crystal  space group  system  functional  remark  result
bixbyite In2O3  Ia-3  vacancy of O next to interstitial H, net spin 0 μB at charge +3 and 1 μB at charge +2  DD-r²SCAN  one charge is never the lowest (negative U); the pair isn't bound at some charges; the host also self-traps holes; such values missed their lab check  vertical luminescence energy for valence-band hole capture, initial defect charge +2 2.07 eV
non-crystalline In–Ga–Zn oxide with [In]:[Ga]:[Zn] = 2:2:1  -  O atom (of a hydroxyl; neighbours Zn at 1.99 Å (which has 4 O), In at 2.16 Å (6 O), In at 2.51 Å (6 O); H at 0.971 Å; 0.97 Å from the defect) at interstitial H (charge +1; as a hydroxyl; nearest metals Zn at 2.3 Å, In at 2.5 Å, Zn at 2.6 Å, In at 2.6 Å and In at 2.8 Å)  LAK on r²SCAN geometries  such values missed their lab check; a learned potential made the glass  oxygen-17 quadrupolar coupling C_Q -6.31 MHz; quadrupolar asymmetry 0.39
hydroxyl-terminated α-Al2O3(0001) at a bridging OH coverage of 15.3 nm⁻²  -  Al atom (bonded to O and 2 C, and to O of the surface) of intact adsorbed AlMe2(OiPr), surface concentration Γ = 0.73 nm⁻²  r²SCAN ΔSCF on r²SCAN+rVV10 geometries  not checked against measurements  ΔBE(Al 2p3/2) vs. Al bonded to O and 2 C in AlMe2(OiPr) gas -2.22 eV; initial-state part of the Al 2p3/2 shift (relative to Al bonded to O and 2 C in gaseous AlMe2(OiPr)) -1.24 eV; final-state (screening) part of the Al 2p3/2 shift (relative to Al bonded to O and 2 C in gaseous AlMe2(OiPr)) -0.98 eV
N_O in a-InGaZnO4  -  on O site, pre-defect bond distances to Zn/In/In = 1.96/2.03/2.08 Å  HISS  a learned potential made the glass; not checked against measurements, and a related check on crystals missed; a single hole may be bound too weakly; one site in one model  defect correlation energy U_eff 1.66 eV
aminated m-HfO2(001) surface with bridging NH2 and bridging OH coverages of 3.8 and 3.8 nm⁻², respectively  -  surface N atom (bonded to H and 2 Hf, and to Hf of the adsorbate; 0.1 Å below the adsorbate-free surface's top heavy atom) beside the adsorbed product of the step N-H* + HfCl4 → N-HfCl3* + HCl, surface concentration Γ = 0.95 nm⁻²  r²SCAN on r²SCAN+rVV10 geometries  the surface is metastable, as it has a lower form; the product may have lower forms  ground-state QTAIM charge of N -1.55 e; Bader atomic charge q(N) in the core-hole final state, hole charge counted -1.33 e
aluminum  Fm-3m, no. 225  W on a lattice site, supercell size: 108 sites  r²SCAN  -  atomic magnetic moment of tungsten 0.00 μB
amorphous In-Ga-Zn oxide (In:Ga:Zn = 5:1:6)  -  O atom (neighbours Ga at 2.02 Å (which has 4 O), Zn at 2.03 Å (4 O), In at 2.14 Å (5 O), In at 2.15 Å (5 O); 2.39 Å from the defect) at an O vacancy (charge 0; the missing O was bonded to 1 In, 1 Ga and 2 Zn; nearest metals Ga at 1.7 Å, In at 1.8 Å, Zn at 1.9 Å, Zn at 2.8 Å and Zn at 2.9 Å), 1 eV broadening, energy scale calibrated to ZnO's measured peak  r²SCAN with half a core hole  such values missed their lab check; a learned potential made the glass  O K-edge XANES onset energy at σ = 0.25 Mb 531.73 eV; O K-edge absorption centroid position in the 528–548 eV window 538.48 eV; O K-edge XAS peak position (1st of 2 peaks) 533.8 eV; O K-edge absorption peak energy (2nd of 2 peaks) 537.9 eV
SiO2(0001) (α-quartz, 9.7 geminal SiOH/nm²)  -  ordered monolayer of the aminosilane C16H34F3NSi (O-H* + R-SiMe2(NMe2) → O-SiMe2R* + HNMe2, R = 12,12,12-trifluorododecyl), 2-molecule cell, 2.44 molecules/nm²  r²SCAN+rVV10 on rev-vdW-DF2 geometries  not checked against measurements  average reaction energy per adsorbate (uncoated surface and gas as reference, negative = favourable) -1.33 eV
gas-phase dissociative electron attachment e⁻ + SnCl3(OPh) → SnCl2(OPh) + Cl⁻  -  -  PBE0-D3(BJ)//ωB97X-D3(BJ)  not checked against measurements  E_th (thermochemical, 0 K) -0.25 eV
Ca-Hf codoped zincblende AlN with 4.17% and 4.17% of the cations replaced, respectively  -  cell and ions relaxed to zero stress, single Al44Ca2Hf2N48 SQS cell  r²SCAN  not checked against measurements  total energy difference with respect to the wurtzite phase 72.6 meV per formula unit
monoclinic Hf0.5Zr0.5O2 (P21/c) alloyed with Y and Ta at 12.5% and 12.5% of the metal sites, respectively  -  cell and ions relaxed to zero stress, single Hf12Zr12Y4Ta4O64 SQS cell  r²SCAN+rVV10  not checked against measurements  bulk modulus K (VRH) 162 GPa; G_H 93 GPa
2H-WSe2:Ta (P63/mmc, 12.5% W-site substitution, [Ta] = 2.0×10²¹ cm⁻³)  -  bulk layered structure, periodically repeated neutral impurities, r2SCAN+rVV10 lattice of the pure host, spin-orbit coupling not included  HSE06 on r²SCAN+rVV10 geometries  not checked against measurements  mag. moment/dopant 0.32 μB; on-site magnetic moment of tantalum 0.06 μB; moment carried by the atoms neighbouring tantalum 0.01 μB